Simulation summary

* clean GaN(10-10), etch step COF2(g) → COF (on 1 Ga and 1 N) + F (on 1 Ga) (COF2 breaking its C-F bond), supercell cross-section 0.99 nm²: rev-vdW-DF2//r2SCAN+rVV10 (remark: not checked against measurements; the path starts from an adduct) adsorption energy before reaction (negative if bound) -1.95 eV